Simulation summary

[transition-state theory on r2SCAN+rVV10] single Mo adatom on the Cu(111) surface whose outermost layer is one-quarter Al (remark: not checked against measurements; the added element's arrangement is assumed): rate per path of hopping in the easiest direction (25 °C) = 1.5e+09 s⁻¹, rate per path of hopping in the easiest direction (100 °C) = 5.7e+09 s⁻¹, rate per path of hopping in the easiest direction (250 °C) = 2.7e+10 s⁻¹